Simulation summary

We ran HSE06 with spin–orbit coupling on free holes in BaLaAuTe3 (space group Cmcm, No. 63) and found that its Seebeck coefficient at 600 K (doping 1e+18 per cm³) is 501 μV/K, its Seebeck coefficient at 600 K (doping 1e+19 per cm³) is 309 μV/K, its Seebeck coefficient at 600 K (doping 1e+20 per cm³) is 154 μV/K and its Seebeck coefficient at 600 K (doping 1e+21 per cm³) is 45 μV/K.
When free holes in La3SnO6 (space group Cmc21, No. 36) is calculated with HSE06 with spin–orbit coupling, the Seebeck coefficient at 600 K (doping 1e+18 per cm³) is 1 μV/K, the Seebeck coefficient at 600 K (doping 1e+19 per cm³) is 1 μV/K, the Seebeck coefficient at 600 K (doping 1e+20 per cm³) is 6 μV/K and the Seebeck coefficient at 600 K (doping 1e+21 per cm³) is -1 μV/K.
When electrons in As2TeSe2 (space group C2/m) is calculated with r2SCAN with spin–orbit coupling (remark: The undoped crystal's own electrons and holes change the coefficient by 10 μV/K or more up to 10¹⁹ per cm³ at 900 K, and the second set's often at heavier doping and lower temperature too. Those values hang on the gap, and on giving electrons and holes the same relaxation time. r2SCAN usually makes a gap too narrow. HSE06 gives these bands a gap of 0.91 eV), the Seebeck coefficient at 600 K (doping 1e+18 per cm³) is -490 μV/K, the Seebeck coefficient at 600 K (doping 1e+19 per cm³) is -299 μV/K, the Seebeck coefficient at 600 K (doping 1e+20 per cm³) is -130 μV/K and the Seebeck coefficient at 600 K (doping 1e+21 per cm³) is -72 μV/K.
When conduction-band electrons in MgTa2S4 (space group Imm2, No. 44) is calculated with r2SCAN with spin–orbit coupling (remark: The undoped crystal's own electrons and holes change the coefficient by 10 μV/K or more up to 10¹⁸ per cm³ at 300 K, up to 10¹⁹ at 600 K and up to 10²⁰ at 900 K, and the second set's often at heavier doping and lower temperature too. Those values hang on the gap, and on giving electrons and holes the same relaxation time. r2SCAN usually makes a gap too narrow. HSE06 gives these bands a gap of 0.48 eV), the Seebeck coefficient at 600 K (doping 1e+18 per cm³) is -111 μV/K, the Seebeck coefficient at 600 K (doping 1e+19 per cm³) is -296 μV/K, the Seebeck coefficient at 600 K (doping 1e+20 per cm³) is -245 μV/K and the Seebeck coefficient at 600 K (doping 1e+21 per cm³) is -96 μV/K.